formula	symmetry	theory	nearest neighbours (Rh–Sb) [Å]	nearest neighbours (Rh–In) [Å]	nearest neighbours (La–Sb) [Å]
InRh4La2Sb3	P-4m2, No. 115	r²SCAN	2.57	2.66	3.42